First-principles data

According to r2SCAN+rVV10, Cd4Te2SeS (space group I-42m) has an atomic volume of 30.4 Å3/atom.
According to r2SCAN+rVV10, Gd5IrSb4 (space group I4/m) (remark: the magnetic order is undecided) has a total magnetic moment per atom of 0.70 μ_B/atom.
At the derived from HSE06, and from the study of doping limits (r2SCAN, against HSE06's band edges) level, Li2MgSi2Te2Se4 (space group P1) shows a width of the Fermi-level window between the doping limits of 0.30 eV.
According to r2SCAN, Lu3Hf2TiC4 (space group P-3m1) has a volumetric mass density of 10.13 g/cc, an energy above the convex hull of competing phases of 55 meV atom⁻¹, a cohesion energy of 6.81 eV atom⁻¹ and an electronic density of states at the Fermi level N(E_F) of 0.39 per eV per atom.
At the r2SCAN level, Ba5Ru6O24 (space group P-1) shows an E_form of -1.64 eV atom⁻¹.
At the r2SCAN level, LiCuAl2S4 (space group Pc) shows an atomic volume of 19.0 Å3/atom.
As measured, BeThN2 (hexagonal) has a density of 9.464 g/cm³ (X-ray density). At the r2SCANh level, BeThN2 (space group P21) shows a calculated min. direct gap of 3.52 eV, a calculated band-gap energy (incl. SOC) of 2.83 eV, a volumetric mass density of 8.64 g/cc and an energy above the convex hull of competing phases of -36 meV atom⁻¹.
At the r2SCAN level, Ti5Hg2Al4 (space group I4/mmm) shows an E_form of -0.32 eV atom⁻¹.
According to r2SCAN+rVV10, Zn9Se8Cl2 (space group P-4m2) has a total magnetic moment per atom of 0.00 μ_B/atom.
At the r2SCAN level, Cu2ZnSiTe4 (space group Pc) shows an atomic volume of 26.6 Å3/atom.
According to HSE06, PbMo6O12 (space group I4/m) has an E_form of -1.81 eV atom⁻¹.
According to r2SCAN, RhZr2N2Se2 (space group R-3m) has a total magnetic moment per atom of 0.14 μ_B/atom.
According to r2SCAN, FeCo4Ga (space group C2/m) has a volumetric mass density of 8.71 g/cc, an energy above the convex hull of competing phases of 55 meV atom⁻¹, a cohesion energy of 4.52 eV atom⁻¹ and an electronic density of states at the Fermi level N(E_F) of 0.68 per eV per atom.
At the r2SCAN level, the (110) surface of ScBO3 (space group Cmcm) shows an IP of 6.91 eV.
At the r2SCANh level, Sc2Hf3Co3Cu2Sn2Sb3 (space group Imm2) shows a calculated min. direct gap of 0.86 eV and a volumetric mass density of 9.07 g/cc.
At the r2SCAN level, Si15O8N14 (space group Pc) shows a total magnetic moment per atom of 0.00 μ_B/atom.
According to r2SCAN, Cs2Sn2O3 (space group I213) has a modulus of rigidity of 14 GPa and a modulus of elasticity in tension of 34 GPa.
According to HSE06, SiOTe (space group P21/c) has a calculated min. direct gap of 2.69 eV and a calculated band-gap energy (incl. SOC) of 2.37 eV.
At the r2SCAN+U+rVV10 level, TaMo2O8 (space group Cm) shows a bulk modulus B of 26 GPa.
At the r2SCAN+rVV10 level, Se16O31 (space group C2) shows an E_form of -0.73 eV atom⁻¹.
According to r2SCAN, rocksalt magnesium selenide (space group Fm-3m) has a hydrogenic donor ionization energy E_D of 16.9 meV, an effective donor Bohr radius a_D of 24.2 Å and a static dielectric constant for point-charge screening of 17.4.
At the vdW-DF3-opt2 level, Tl2Ge5S6 (space group P21/c) shows a total magnetic moment per atom of 0.00 μ_B/atom.
According to r2SCAN, ReGaSi (space group Fdd2) has an atomic volume of 13.6 Å3/atom.
At the r2SCAN level, Ag2WTe4 (space group I-42m) shows an atomic volume of 33.0 Å3/atom.